Within GLLB-SC, ZnCdSeTe (Pmm2) (+2% uniaxial strain along [010], other dimensions held) is found to have a directionally averaged hole effective mass (harmonic mean) of 0.224 m₀.
Within PBE, CdGe$_{2}$Cl$_{6}$ (#164) (remark: doubtful) is found to have a directionally averaged hole effective mass (harmonic mean) of 2.392 m₀.
Within PBEsol, GaY$_{2}$N$_{3}$ (#139) is found to have a directionally averaged hole effective mass (harmonic mean) of 0.358 m₀, a modulus of rigidity (Hill average) of 106.7 GPa, an E$_{Hill}$ of 263.0 GPa, an elastic stiffness constant C$_{11}$ of 307.3 GPa and an elastic stiffness constant C$_{12}$ of 62.37 GPa.
Within PBE, ordered Cs$_{0.25}$K$_{0.75}$Cl (#166) (-0.8% strain applied along the [11-20] axis) is found to have a directionally averaged hole effective mass (harmonic mean) of 1.897 m₀, a strain energy per atom of 0.155 meV atom⁻¹ and a longitudinal stress in uniaxial tension (+) or compression (−) of -0.138 GPa.
Within mBJ, Be$_{4}$CdSe$_{5}$ (#119) (remark: doubtful) is found to have a directionally averaged hole effective mass (harmonic mean) of 0.616 m₀.
Within GLLB-SC, MgNaBO$_{3}$ (#15) (remark: doubtful) is found to have a directionally averaged hole effective mass (harmonic mean) of 2.430 m₀.
InGa2N3 (P3m1) (+6.75% shear strain between [11-20] and [0001]) was studied in PW91, where its directionally averaged hole effective mass (harmonic mean) equals 0.320 m₀.
ScIn2GaN4 (Cm) (-0.5% biaxial strain in the (001) plane) was studied in LDA (remark: doubtful), where its directionally averaged hole effective mass (harmonic mean) equals 1.138 m₀.
BiAgSeTe (#160) was studied in PBEsol, where its directionally averaged hole effective mass (harmonic mean) equals 0.249 m₀.
Within PBEsol, BaSrTi2O6 (I4mm) (+1.5% uniaxial strain along [100]) (remark: doubtful) is found to have a directionally averaged hole effective mass (harmonic mean) of 1.161 m₀.
Within GFN1-xTB (tight binding), Mo$_{2}$W$_{2}$S$_{7}$Se (#156) (biaxial ε$_{∥}$ = +1%, (0001) plane) (remark: doubtful: it relaxed to a cell whose proportions differ from the given one's by over 8%) is found to have a directionally averaged hole effective mass (harmonic mean) of 0.745 m₀, a strain energy per atom of 2.267 meV atom⁻¹ and an average of the two in-plane principal stresses (tension taken as positive) of 2.021 GPa.
GaSc$_{2}$N$_{3}$ (#139) was studied in PBE, where its directionally averaged hole effective mass (harmonic mean) equals 0.351 m₀.
TiSiO$_{4}$ (#65) was studied in PBEsol, where its directionally averaged hole effective mass (harmonic mean) equals 1.853 m₀.
Zn$_{3}$Hg$_{2}$S$_{4}$Se (#44) (+1.5% [100]/[010] shear strain) was studied in PBE, where its directionally averaged hole effective mass (harmonic mean) equals 0.159 m₀, its strain energy per atom equals 0.235 meV atom⁻¹ and its shearing stress (τ) equals 0.212 GPa.
Within mBJ, SnSi3O8 (C2) (remark: doubtful) is found to have a directionally averaged hole effective mass (harmonic mean) of 7.090 m₀.
SnGeSiN$_{4}$ (#6) (+5.4% [010]/[001] shear strain) was studied in PBE (remark: doubtful: the k-points may have missed a band edge, or a crossing of bands), where its directionally averaged hole effective mass (harmonic mean) equals 1.551 m₀.
Al$_{2}$TiLaO$_{6}$ (#121) (under an applied pressure of 1.5 GPa) was studied in SCAN, where its directionally averaged hole effective mass (harmonic mean) equals 1.922 m₀ and its highest spin magnetic moment among all atomic sites equals 0.893 μ_B.
SnGe2SiO8 (Cmm2) (+2% biaxial strain in the (001) plane, other dimensions held) was studied in vdW-DF-cx, where its directionally averaged hole effective mass (harmonic mean) equals 1.477 m₀.
Within PBE, SnGeSiO$_{6}$ (#3) (remark: doubtful) is found to have a directionally averaged hole effective mass (harmonic mean) of 2.894 m₀.
Within WC, HfGeO$_{4}$ (#65) is found to have a directionally averaged hole effective mass (harmonic mean) of 1.810 m₀.
Ca$_{2}$H$_{3}$PO$_{6}$ (#189) was studied in r2SCAN (remark: doubtful), where its directionally averaged hole effective mass (harmonic mean) equals 1.736 m₀.
NbScO$_{4}$ (#65) was studied in PBEsol, where its directionally averaged hole effective mass (harmonic mean) equals 2.121 m₀.
stishovite (SiO$_{2}$) was studied in LDA, where its directionally averaged hole effective mass (harmonic mean) equals 1.225 m₀.
Within GLLB-SC, ordered In$_{0.5}$Ga$_{0.5}$N (#8) is found to have a directionally averaged hole effective mass (harmonic mean) of 0.250 m₀.